Calculations on PaRuV2O8 (Cmmm) with r2SCAN+U yield a hole mass along the b-axis of 0.94 mₑ, a hole effective mass along [100] of 4.0 mₑ and a hole effective mass along [001] of 5.6 mₑ.
With r2SCAN+rVV10, we obtain for C15H12Cl2N2 (P-1) a m* of holes at 27° from the normal to (100) of 3.9 mₑ, a hole eff. mass (2° from [101]) of 6.6 mₑ and an effective mass of holes at 2° to the ac-plane normal of 49 mₑ.
Calculations on MnO(SO4) (Pnma) with r2SCAN+U yield a hole effective mass along [100] of 0.82 mₑ and a hole mass along the b-axis of 20 mₑ.
With r2SCAN+rVV10, we obtain for CuB₂C₈N₈ (C2/m, monoclinic) a hole effective mass along [100] of 27 mₑ.
With r2SCAN meta-GGA, we obtain for KLa(CO₃)₂ (C2/c, monoclinic) a mh at 21° to the (001) plane normal of 3.1 mₑ, a hole mass along the b-axis of 6.4 mₑ and a hole eff. mass (9° from [101̄]) of 11 mₑ.
Calculations on CdO (R3m, rhombohedral) with r2SCAN meta-GGA yield a hole effective mass in the ab plane of 1.6 mₑ and a hole effective mass along [001] of 2.6 mₑ.
With r2SCAN+rVV10, we obtain for BaCaAsI (R3m, rhombohedral) a hole effective mass in the ab plane of 2.7 mₑ and a hole effective mass along [001] of 3.6 mₑ.
Calculations on CsC₂AsH₆Se₂ (C2/c, monoclinic) with r2SCAN meta-GGA yield a hole eff. mass (4° from [101̄]) of 1.0 mₑ, a hole mass along the b-axis of 6.3 mₑ and a hole eff. mass (5° from [101]) of 6.8 mₑ.
With r2SCAN meta-GGA, we obtain for Y(SH)₃ (P6₃/m, hexagonal) a hole effective mass in the ab plane of 1.4 mₑ and a hole effective mass along [001] of 0.48 mₑ.
Calculations on Mg2TiGeN4 (Pmn21) with r2SCAN meta-GGA yield a hole effective mass along [001] of 1.2 mₑ, a hole effective mass along [100] of 1.9 mₑ and a hole mass along the b-axis of 2.7 mₑ.
With r2SCAN+rVV10, we obtain for C₃₂H₃₄N₂O₂S₂ (P1̄, triclinic) a hole effective mass at 16° from the a axis of 2.9 mₑ and an effective mass of holes at 17° to the ac-plane normal of 6.7 mₑ.
Calculations on Ag₃RhF₆ (P2₁/c, monoclinic) with r2SCAN meta-GGA yield a mh at 6° to the (001) plane normal of 4.4 mₑ, a hole mass along the b-axis of 8.6 mₑ and a hole effective mass at 6° from the a axis of 8.9 mₑ.
With r2SCAN+U+rVV10, we obtain for InTiI₄ (C2/m, monoclinic) a hole eff. mass (6° from c) of 0.20 mₑ, a hole mass along the b-axis of 0.79 mₑ and a m* of holes at 6° from the normal to (100) of 2.2 mₑ.
Calculations on PaPuMoO₆ (P3̄1c, trigonal) with r2SCAN meta-GGA yield a hole effective mass in the ab plane of 8.7 mₑ and a hole effective mass along [001] of 2.2 mₑ.
Calculations on Rb₂CuBrCl₃ (Aea2, orthorhombic) with r2SCAN+rVV10 yield a hole mass along the b-axis of 0.75 mₑ and a hole effective mass along [100] of 0.75 mₑ.
With r2SCAN+U, we obtain for Y₂VO₅ (P2₁2₁2₁, orthorhombic) a hole mass along the b-axis of 4.6 mₑ and a hole effective mass along [100] of 6.6 mₑ.
Calculations on CaNiP₄O₁₂ (C2/c, monoclinic) with r2SCAN+U yield a hole effective mass along [001] of 3.0 mₑ and a hole mass along the b-axis of 3.8 mₑ.
With r2SCAN+rVV10, we obtain for C₉H₁₂N₂O₅ (P2₁, monoclinic) a hole mass along the b-axis of 7.5 mₑ, a hole eff. mass (28° from [101̄]) of 11 mₑ and a hole eff. mass (19° from [101]) of 38 mₑ.
Calculations on Nb₂MoO₈ (P1, triclinic) with r2SCAN meta-GGA yield a hole mass along the b-axis of 1.1 mₑ, a hole effective mass along [100] of 2.9 mₑ and a hole effective mass perpendicular to the ab plane of 28 mₑ.
With r2SCAN meta-GGA, we obtain for MgHfO₃ (R3c, rhombohedral) a hole effective mass in the ab plane of 3.1 mₑ and a hole effective mass along [001] of 3.6 mₑ.
Calculations on CaPb₂Cl₆ (P4₂/mnm, tetragonal) with r2SCAN+rVV10 yield a hole effective mass in the ab plane of 2.6 mₑ and a hole effective mass along [001] of 0.94 mₑ.
With r2SCAN+rVV10, we obtain for BaAcAgS₃ (Cmcm, orthorhombic) a hole mass along the b-axis of 1.2 mₑ, a hole effective mass along [100] of 1.2 mₑ and a hole effective mass along [001] of 2.6 mₑ.
Calculations on Rb2HoTmSe4 (P2/m) with r2SCAN+rVV10 yield a hole effective mass along [100] of 0.50 mₑ, a hole mass along the b-axis of 0.50 mₑ and a hole effective mass perpendicular to the ab plane of 3.5 mₑ.
With r2SCAN+rVV10, we obtain for C₁₈H₁₇N₃S₂ (P2₁, monoclinic) a hole mass along the b-axis of 7.8 mₑ, a hole effective mass at 8° from the a axis of 8.7 mₑ and a mh at 8° to the (001) plane normal of 36 mₑ.